Simulation summary

rev-vdW-DF2 gives AlBr3/D0_23-ZrAl3(110) (Al-terminated) a shortest bond from adsorbate Al to surface Zr of 2.79 Å, a shortest bond from adsorbate Al to surface Al of 2.82 Å, a shortest bond from adsorbate Br to surface Al of 2.53 Å and a longest Al-Br bond length within the adsorbate of 2.61 Å.